DFT results

At the PBEsol, at 300 K with vibrations level, rhombohedral Al2SiCN2 (R3m) shows an atomic volume at 300 K with phonon contributions (PBEsol) of 10.54 Å³/atom. At the PBEsol, at 300 K with vibrations level, PrAcI6 (P-6) shows an atomic volume at 300 K with phonon contributions (PBEsol) of 39.66 Å³/atom. According to PBEsol, at 300 K with vibrations, ScHfIr8 (Amm2) has an atomic volume at 300 K with phonon contributions (PBEsol) of 14.90 Å³/atom. According to PBEsol, at 300 K with vibrations, cubic Ni3Al7 (Im-3m) has an atomic volume at 300 K with phonon contributions (PBEsol) of 14.54 Å³/atom. According to PBEsol, at 300 K with vibrations, hexagonal Be2TcN3 (P6_3/mmc) has an atomic volume at 300 K with phonon contributions (PBEsol) of 8.18 Å³/atom. According to PBEsol, at 300 K with vibrations, rhombohedral LiLuS2 (R-3m) has an atomic volume at 300 K with phonon contributions (PBEsol) of 19.13 Å³/atom. At the PBEsol, at 300 K with vibrations level, rhombohedral Mg2NCl (magnesium nitride chloride) (R-3m) shows an atomic volume at 300 K with phonon contributions (PBEsol) of 14.16 Å³/atom. At the PBEsol, at 300 K with vibrations level, half-Heusler LiMgP (F-43m) shows an atomic volume at 300 K with phonon contributions (PBEsol) of 18.05 Å³/atom.